DFT results

methylated amorphous SiO2 (a model of SiOCH), with 2.8 Si-CH3 and 1.4 OH per nm², reaction O-H* + SiMe2(C2H4CF3)(NMe2) → O-SiMe2(C2H4CF3)* + HNMe2 (SiMe2(C2H4CF3)(NMe2) = (dimethylamino)dimethyl(3,3,3-trifluoropropyl)silane), 1.45 nm² cell, gas at 10 Pa by transition-state theory on optB88-vdW//r2SCAN+rVV10 (remark: r2SCAN+rVV10 missed its lab check on sticking probabilities; one patch of a glass that a learned potential made; the slab may have a lower form) -> Arrhenius activation energy of the reaction from the adsorbed state (250 °C) 0.48 eV, log10 of the rate constant of the reaction from the adsorbed state in s⁻¹ (250 °C) 6.7, log10 of the reverse rate constant in s⁻¹ (250 °C) -0.9, log10 of the reaction probability per collision (250 °C) -2.0
bare Ru(0001), reaction Ru(C6H6)(chd) → C12H13Ru* + H* (by C-H scission; Ru(C6H6)(chd) = (benzene)(1,3-cyclohexadiene)ruthenium) at a full inhibitor layer of aniline (bound by aniline → C6H6N* + ½ H2; 1.9 per nm²), less one molecule per cell,, 1.57 nm² cell, gas at 10 Pa by transition-state theory on r2SCAN+rVV10 (remark: not checked against measurements; an unconfirmed saddle; with estimated vibrations) -> Arrhenius activation energy of the reaction from the adsorbed state (250 °C) 0.47 eV, log10 of the prefactor of the reaction from the adsorbed state in s⁻¹ (250 °C) 13.1, log10 of the rate constant of the reaction from the adsorbed state in s⁻¹ (250 °C) 8.6, log10 of the reverse rate constant in s⁻¹ (250 °C) 10.0, log10 of the reaction probability per collision (250 °C) 0.0
amorphous Si3N4 film surface with NH2 and NH site densities of 4.3 and 4.3 nm⁻², respectively, reaction [CO2]H* + RuO4 → [CO2]ORuO2(OH)* at a full inhibitor layer of HCOOH (bound by HCOOH + NH2* → CHO2* + NH3; 4.3 per nm²), 10 Pa gas pressure, 1.16 nm² cell by transition-state theory on rev-vdW-DF2//r2SCAN+rVV10 (remark: not checked against measurements; its edge-sharing tetrahedra may be unusually reactive; one patch of a glass that a learned potential made; the slab has a lower form; with estimated vibrations) -> Arrhenius activation energy of the reaction from the adsorbed state (250 °C) 0.65 eV, log10 of the rate constant of the reaction from the adsorbed state in s⁻¹ (250 °C) 4.9, log10 of the reverse rate constant in s⁻¹ (250 °C) -7.1, log10 of the reaction probability per collision (250 °C) -7.3
OH-terminated amorphous HfO2 (6.7 OH nm⁻²), reaction O-H* + HfI4 → O-HfI3* + HI at a full inhibitor layer of bis(dimethylamino)dimethylsilane (bound by SiMe2(NMe2)2 + H* → SiC4H12N* + C2H7N; 1.7 per nm²), less one molecule per cell,, 10 Pa gas pressure, 1.19 nm² cell by transition-state theory on optB88-vdW//r2SCAN+rVV10 (remark: not checked against measurements; from a constrained structure, not a true saddle; one patch of a glass that a learned potential made; the top may be a constrained point on the way into the layer; with estimated vibrations) -> Arrhenius activation energy of the reaction from the adsorbed state (250 °C) 0.35 eV, log10 of the rate constant of the reaction from the adsorbed state in s⁻¹ (250 °C) 10.1, log10 of the reaction probability per collision (250 °C) 0.0